First-principles data

1. Cd5 Pb3 Se4 Sn2 Te6 (C2): r2SCAN mean nearest-neighbour (NN) distance of lead for a coordination number of 6 3.166 Å, mean nearest-neighbour (NN) distance of cadmium for a coordination number of 6 3.049 Å